Computed values

At the r2SCAN on HSE06 geometries level, Bi on Si's site next to Te on Si's site in diamond cubic Si (space group Fd-3m) (charge 0, spin 1/2, about C3v symmetry) (remark: probably depends on the cell's size) shows a total net spin on bismuth atoms of 0.01 electrons, a total net spin on silicon atoms of 0.97 electrons and a total net spin on tellurium atoms of 0.03 electrons.